Simulation summary

Formula	Space group	System	Method	Remark	Result	lab value
Cu2InBS4	I-4	-	DFT-r2SCAN	-	isotropic average of the lattice thermal conductivity tensor at room temperature 4.263 W/m-K; lattice thermal conductivity perpendicular to the c axis at room temperature 4.229 W/m-K; c-axis lattice thermal conductivity at room temperature 4.333 W/m-K; lattice thermal conductivity (κ_xx + κ_yy + κ_zz)/3 at room temperature with one isotope per element 4.303 W/m-K	-
SrSiSn₃	#42	-	DFT-PBEsol	without LO-TO splitting	highest-frequency Γ mode without LO–TO splitting 271 cm^-1	-
CsYSeTe	R3m	-	DFT-r2SCAN	-	total (electronic + ionic) dielectric constant 11.8	-
Sc2GaN3	P-3m1	-0.5% biaxial strain in the (0001) plane	DFT-HSE06	-	calculated band gap 1.87 eV	-
V₅Al	#65	-	DFT-HSE06	-	V/N 13.4 Å^3/atom	-
RuPdZn2	Fm-3m	-	DFT-PBEsol	-	bulk resistivity at room temperature 5.9 μΩ·cm	-
GaIn₂BP₄	#6	-	PET-OMat-S+D3(BJ) (machine-learned potential)	-	Γ-point frequency of the computational cell's topmost phonon branch 663.9 cm^-1	-
SnSi2Ge3	I-4m2	-2% uniaxial strain along [001]	DFT-r2SCAN	-	mean lateral strain ε_lat 0.574 %	-
TiRuRhSn	#216	-	PET-MAD-S 1.6 (machine-learned potential)	doubtful: the cell is unstable against strain in DFT	isotropic shear modulus μ (Hill approximation) 44.09 GPa; polycrystalline Young's modulus (Hill) 122.5 GPa; elastic stiffness coefficient c11 204.9 GPa; elastic stiffness coefficient c12 174.1 GPa; elastic stiffness coefficient c44 86.10 GPa; ν (Hill average) 0.389	-
sodium tantalum oxide (NaTaO₃)	#148	-	DFT-PBEsol	-	calculated E_g^dir 4.778 eV	NaTaO3 (orthorhombic, Pnma): band gap 4.1 eV (direct)
As₂O₂Te	#139	-	MACE-MPA-0 (machine-learned potential)	-	E_form -0.49 eV/atom	-
Hf₂TiTe₆	#164	-	optB88-vdW	doubtful: it includes the strain energy of another functional's geometry	E_form -0.79 eV/atom	-